DFT results

Within r2SCAN meta-GGA, Ga2IrMgBa (P4/mmm) is found to have an E_form of -0.5 eV atom⁻¹.
RuTl3K3O8 (C2/m) was studied in r2SCAN meta-GGA, where its E_form equals -1.2 eV atom⁻¹.
Within r2SCAN meta-GGA, Sr3Ag2Ga4 (C2/m) is found to have an E_form of -0.4 eV atom⁻¹.
Rb4U3SnO12 (Im-3m) was studied in r2SCAN meta-GGA, where its E_form equals -2.8 eV atom⁻¹.